DFT results

Formula, Space group, System, Theory, Remark, Result
In5FeLa, P4/mmm, "neutral point defect La_{In} (12-fold site), supercell of 28 atoms", r2SCAN, not the ground state, DOS near E_F (about ±0.4 eV) 0.528 states/eV per atom; spin polarisation near the Fermi level -22.31 %; total spin moment per cell 8.05 μ_B; largest single-site spin moment (m_max) 2.365 μ_B
ZnBa4O(001), Cmcm, 10.7 Å thick layer, PBEsol, -, γ_surf 0.37 J/m^2
In3Ga2PAs4, Cm, "(010) surface, 8.3 Å film", r2SCAN, -, γ_surf 0.62 J/m^2
Co2RbSe2, I4/mmm, "point defect S_{Se}, 1 in every 10 substituted", r2SCAN, doubtful: it relaxed to a cell whose proportions differ from the given one's by over 8%, DOS near E_F (about ±0.4 eV) 0.397 states/eV per atom; spin polarisation near the Fermi level -60.39 %; total spin moment per cell 24.98 μ_B; largest single-site spin moment (m_max) 2.248 μ_B
AlMoTi2(110), P4/mmm, 13.7 Å thick layer, MACE-MPA-0 (machine-learned potential), -, γ_surf 2.00 J/m^2
YNi4GaAl2, R-3m, "neutral Ga-on-Ni antisite (13-fold site), 32-atom cell", N12, "doubtful: the average over energy may be far from the value at the Fermi level itself, and can even change the other way", DOS near E_F (about ±0.4 eV) 0.516 states/eV per atom
Ni3AuInBi, P3m1, -, PBEsol, -, heat of formation 0.02 eV atom⁻¹
BiTe2, C2/m, "ultrathin sheet, 1L", r²SCAN+rVV10, -, harmonic mean of the directional hole effective masses 0.193 mₑ
ZnPdSrGe2, I-4m2, "neutral point defect Sr_{i}, 25-atom simulation cell, with respect to the elemental phases", HSE06, doubtful: it includes the strain energy of another functional's geometry, E_form 3.83 eV
Sn2Ge3S2Se3, Cm, "point defect Li_{Ge} (site 1 of 3), 1 in every 9 substituted", r2SCAN, doubtful: it relaxed to a cell whose proportions differ from the given one's by over 8%, substitution energy E_sub -2.17 eV
YbCuSb, P63/mmc, "Zn substituting for Cu, 1 in 8", r2SCAN, "doubtful: the average over energy may be far from the value at the Fermi level itself, and can even change the other way", DOS near E_F (about ±0.4 eV) 2.879 states/eV per atom
NaCl-type magnesium selenide, -, -, r2SCAN, -, median energy of optical excitations 6.358 eV
Al2AgCuCo, Cmcm, -, OFR2, doubtful: it includes the strain energy of another functional's geometry, heat of formation 0.15 eV atom⁻¹
CdHgSSe, P3m1, "(11-20) surface, 8.5 Å film", LDA, -, γ_surf 0.39 J/m^2
BiIn2O5(110), C2/c, 10.0 Å thick layer, MACE-MPA-0 (machine-learned potential), "doubtful: the cells may differ in a second way, such as a distortion that only some of them made, so their differences needn't come from the stated change", γ_surf 1.01 J/m^2
AlB2-type TiB2, P6/mmm, "Bi substituting for Ti, 1 in 8", r2SCAN, -, DOS near E_F (about ±0.4 eV) 0.217 states/eV per atom
Al4Fe5Si, P4/mmm, -, r2SCAN, doubtful: it relaxed to a cell whose proportions differ from the given one's by over 8%, magnetic moment per atom 0.58 Bohr magnetons per atom
TiTaMn, -, "(110) film, about 11 Å thick, with V for the outermost Mn", PBEsol, -, computed bandgap 0.00 eV
Al5As3PSb, Cm, -, r2SCAN, doubtful, m_e* 0.33 mₑ
ZnTiSc2N, P4/mmm, "neutral point defect V_{Sc}, supercell of 30 atoms", r²SCAN+rVV10, -, DOS near E_F (about ±0.4 eV) 0.628 states/eV per atom
2H-BaNiO3, P63/mmc, "Si substituting for O, 1 in 18", r2SCAN, -, total spin moment per cell 4 μ_B; largest single-site spin moment (m_max) 0.805 μ_B
Al2Pd4Mg3, P-3m1, "neutral point defect Mg_{Al}, supercell of 36 atoms", r2SCAN, -, mean outward relaxation of the nearest neighbours around the defect 0.066 Å; largest atomic shift in the host crystal 0.074 Å
ZrNbNO3, P21, "(100) surface, 5.0 Å film", HSE06, -, mean NN distance 1.945 Å; distance between the top and bottom atomic planes of the slab 4.248 Å; minimum atomic pair distance r_min 1.835 Å
L12 Pd3Mn, -, -, PBEsol, -, a-axis length 3.853 Å; mass per unit volume 10.87 g/cm3; mean NN distance 2.724 Å; minimum atomic pair distance r_min 2.724 Å
Zr2Ni2In, Cmmm, "(100) surface, 7.8 Å film", BEEF-vdW, -, computed bandgap 0.00 eV
As4S3Te3, Cm, "sheet, 2 layers", rev-vdW-DF2, doubtful, ionization potential 6.09 eV
Zn3AgTi12, P4/mmm, "point defect Au_{Zn} (site 2 of 2), 1 in every 6 substituted", r2SCAN, -, a-axis length 4.021 Å; c lattice constant 16.17 Å; avg. dopant–NN distance (12 neighbors) 2.871 Å; atomic volume change ΔΩ/Ω_0 0.545 %
Zn2Pt2Ti(001), C2/m, 13.3 Å thick layer, r²SCAN+SOC, -, computed bandgap 0.00 eV
SnPt5Sb, P4/mmm, "point defect Si_{Sb}, 1 in every 4 substituted", HSE06, -, DOS near E_F (about ±0.4 eV) 0.261 states/eV per atom
NiVNb2, Ama2, -, r2SCAN, -, DOS near E_F (about ±0.4 eV) 1.189 states/eV per atom; G_H 85.11 GPa; polycrystalline Young's modulus (Hill) 223.0 GPa; excess enthalpy over a mechanical mixture of Pm-3n V3Ni and Pm-3n Nb3Ni 42.67 meV atom⁻¹; Voigt-Reuss-Hill Poisson ratio ν_VRH 0.310; isotropic aggregate V_P 6.156 km/s
GaPt2Zr2, C2/c, -, PET-OMat-S (machine-learned potential), -, heat of formation -0.94 eV atom⁻¹
Pt8Ge(001), I4/mmm, 4.0 Å thick layer, HSE06, doubtful: it includes the strain energy of another functional's geometry, γ_surf 1.87 J/m^2